Crystal  System  Functional  Remark  Energy of the transition state relative to the gas-phase reactant [eV]
bond scission HCOOH(a) → HCOO(a) + H(a) on Mo(110) with an ethylbenzene adlayer of 1.7 molecules/nm²  1.75 nm² cell, PhEt: ethylbenzene  rev-vdW-DF2  this method missed its lab check on clean surfaces' barriers; the search may have missed a lower arrangement of the layer; any barrier to entering the layer is left out  -1.14
dissociation of adsorbed HCOOH into adsorbed CHOH and O on Ru(0001) at an EtCp precoverage of 1.3 nm⁻²  slab area 1.59 × 10⁻¹⁴ cm² per cell  optB88-vdW//rev-vdW-DF2  the same calculation in rev-vdW-DF2 missed its lab check on clean surfaces' barriers; any barrier to entering the layer is left out  -0.18